First-principles data

Compound & Symmetry & Functional & Magnetization M [μ_B/atom] \\
\hline
MnMoS$_{4}$ & #82 & PBE & 0.00 \\
KBa$_{2}$CoO$_{5}$ & #140 & r2SCAN+U & 0.57 \\